DFT results

[r²SCAN+D3(BJ)-ATM] BeZnGe2As4 (I-4), (100) surface, 13.8 Å film: IP = 5.31 eV
[HSE12s] tetragonal Cs₂PtH₄(100) surface (P4₂/mnm, tetragonal), 15.2 Å film: IP = 4.96 eV
[optB88-vdW] orthorhombic ordered AlAs₀.₅Sb₀.₅(010) surface (Pmc2₁, orthorhombic), 21.7 Å film: IP = 4.80 eV
[LDA] monoclinic WMoSSe₃ (P2₁/m, monoclinic), nanosheet, 1 layer (remark: doubtful): IP = 5.77 eV
[TASK] trigonal BeZn₂Te₃(112̄0) surface (P3m1, trigonal), 4.2 Å film: IP = 5.77 eV
[r²SCAN-L] rhombohedral ZrTeHI (R3m, rhombohedral), nanosheet, 1 layer (remark: doubtful): IP = 4.48 eV
[vdW-DF-cx] rhombohedral NiCuF₆(112̄0) surface (R3̄, rhombohedral), 7.3 Å film (remark: doubtful): IP = 8.77 eV
[BLYP] beta-beryllium nitride(101̄0) surface, 4.9 Å film: IP = 4.80 eV